Simulation summary

r²SCAN+rVV10 predicts that ordered ZnTe$_{0.5}$Se$_{0.5}$ in Cm, No. 8 has a vib. free energy (200 K) of -3 meV per atom.
r2SCAN predicts that Ag$_{2}$MnSb$_{2}$S$_{6}$ in C2/m, No. 12 has a vib. free energy (200 K) of 1 meV per atom.
r²SCAN+rVV10 predicts that ordered ZnSnSb$_{1.5}$P$_{0.5}$ in C2, No. 5 has a vib. free energy (200 K) of -2 meV per atom.
r²SCAN+rVV10 gives PdSe$_{6}$Br$_{2}$ in P$\bar{1}$, No. 2 a vib. free energy (200 K) of -9 meV per atom.
r²SCAN+rVV10 gives γ-Sr$_{2}$GeSe$_{4}$ a vib. free energy (200 K) of -7 meV per atom.
r2SCAN predicts that Ti$_{3}$VC$_{4}$ in Cmmm, No. 65 has a vib. free energy (600 K) of 3 meV per atom.
r²SCAN+rVV10 gives SeS (selenium monosulfide) in P1, No. 1 a vib. free energy (200 K) of 5 meV per atom.
r²SCAN+rVV10 gives Ga$_{2}$AlSb$_{3}$ in I$\bar{4}$m2, No. 119 a vib. free energy (200 K) of 3 meV per atom.